Within DFT-r2SCAN, an O atom (bonded to 2 In and 1 Ga; 1.43 Å from the defect) at interstitial H (charge +1; as a hydroxyl; nearest metals Ga at 2.3 Å, In at 2.7 Å, In at 2.8 Å, Ga at 2.8 Å and In at 3.0 Å) in amorphous InGaZnO$_4$ (remark: not checked against measurements; a learned potential made the glass; without the cell's charged background, about 0.2 eV higher per unit of positive charge; with the core hole its sign may differ) is found to have an initial-state O 1s binding-energy shift (relative to its element's mean in the defect-free film) of 0.32 eV and an initial-state O 1s binding-energy shift (relative to the same atom without the defect) of 0.52 eV.